DFT results

According to r²SCAN, SrPtP2 (Cmcm, No. 63) has a nearest neighbours (P–P) of 2.21 Å, a nearest neighbours (Pt–P) of 2.40 Å and a nearest neighbours (Sr–P) of 3.08 Å.
According to r²SCAN, ScMgAu4 (C2/m) has an elastic constant (C11) of 199 GPa, an elastic constant (C12) of 101 GPa, an elastic constant (C13) of 90.4 GPa, an elastic constant (C22) of 132 GPa, an elastic constant (C23) of 104 GPa and an elastic constant (C33) of 143 GPa.
According to r²SCAN, Rh5Be7 (Immm) has a mean Bader charge (Rh) of -2.14 e and a mean Bader charge (Be) of 1.53 e.
According to r2SCAN+rVV10 shifted to the HSE06 gap, C18H14O (P21) has a refractive index at 589 nm (perpendicular to the ab plane) of 1.85, a refractive index at 589 nm (along b) of 1.95 and a refractive index at 589 nm (along a) of 2.05.
At the r2SCAN+rVV10 level, C4H7K3O12P2 (P-1, No. 2) shows a distance to the next valence band of 0.00 eV.
According to r²SCAN, TiW2Ru5B2 (P4/mbm, No. 127) has a computed band gap with spin-orbit coupling of 0.00 eV.
According to r²SCAN, Sr2LaBiO6 (R-3, No. 148) has a distance to the next valence band of 0.00 eV.
According to HSE06, PbAlAtO6 (P312, No. 149) has a computed least direct gap of 1.59 eV, a computed band gap with spin-orbit coupling of 1.31 eV and a computed least direct gap with spin-orbit coupling of 1.61 eV.
According to r2SCAN+rVV10, Ba6N3H2I (P-3m1, No. 164) has a distance to the next valence band of 0.01 eV.
According to HSE06, MgPdSn (P-62m, No. 189) has a computed band gap of 0.00 eV.
According to r²SCAN, Ca4MgSi2N6 (Fddd, No. 70) has a distance to the next valence band of 0.06 eV.
According to r²SCAN, Au4Si (C2221, No. 20) has a plasma frequency of 2.84 eV, a rms Fermi velocity of 7.73 ×10⁵ m/s, a resistivity times mean free path of 48.8 ×10⁻¹⁶ Ω m², a lowest plasma frequency of 2.51 eV, a highest plasma frequency of 3.03 eV and a resistivity times mean free path along best axis of 44.4 ×10⁻¹⁶ Ω m².
At the HSE06 level, Ba2AcUO6 (P21/c) shows a sizes of the largest moments within atomic spheres (U) of 0.89 μB.
At the r²SCAN level, ordered Sr0.5Ca0.5 (P4/mmm, No. 123) shows a quadrupole coupling size (Ca) of 0.098 MHz and a highest NQR line (Ca) of 0.021 MHz.
At the r2SCAN+rVV10 shifted to the HSE06 gap level, Rb3ZrS3 (C2/m, No. 12) shows a refractive index at 589 nm (at 16° from a) of 1.70, a refractive index at 589 nm (along b) of 2.04 and a refractive index at 589 nm (at 28° from c) of 2.43.
According to r2SCAN with spin–orbit coupling, PtSiS (P213, No. 198) has a r2SCAN gap with the coupling of 1.57 eV.
According to r²SCAN, ordered Mg0.75Zn0.25S (P-43m, No. 215) has an energy above hull of 35 meV/atom, a cohesive energy of 3.77 eV/atom and a density of 2.53 g/cm³.
According to r²SCAN, Ca3AgAl3Ge2 (P-62m, No. 189) has a colour CIELAB (L*) of 81, a colour CIELAB (a*) of -4, a colour CIELAB (b*) of 4 and a colour CIELAB (C*) of 6.
According to r²SCAN, ThPt2 (I4/mmm, No. 139) (remark: metallic, and in good metals electrons carry most of the heat) has a bulk over shear modulus of 2.40, a longitudinal sound speed of 3.89 km/s, a transverse sound speed of 2.02 km/s, a mean sound speed of 2.26 km/s, a Debye temperature of 243 K and a minimum lattice thermal conductivity of 0.58 W/(m K).
According to r²SCAN, lanthanum dialuminide (LaAl2) (P6/mmm, No. 191) has a field gradient Vzz (La) of 2.35 ×10²¹ V/m², a field gradient's asymmetry (La) of 0.00, a quadrupole coupling size (La) of 11.7 MHz, a highest NQR line (La) of 2.51 MHz, a field gradient Vzz (Al) of 0.75 ×10²¹ V/m² and a field gradient's asymmetry (Al) of 0.00.
According to r2SCAN+rVV10, SrPt2Bi4 (P42/mnm) has a quadrupole coupling size (Bi) of 239 MHz and a highest NQR line (Bi) of 39.6 MHz.
At the r²SCAN level, BaV(BF4)F6 (Pnma, No. 62) shows an electrons per atom (filled shells, F 2p) of 5.5 and a band centre from the valence band top (filled shells, F 2p) of -1.74 eV.
At the r2SCAN+rVV10 level, La3GaP (C2/m, No. 12) shows a nearest neighbours (Ga–Ga) of 2.67 Å and a nearest neighbours (La–P) of 2.91 Å.
At the r²SCAN level, Ti6GaSb (Amm2, No. 38) shows a nearest neighbours (Ti–Ti) of 2.69 Å, a nearest neighbours (Ti–Ga) of 2.77 Å and a nearest neighbours (Ti–Sb) of 2.80 Å.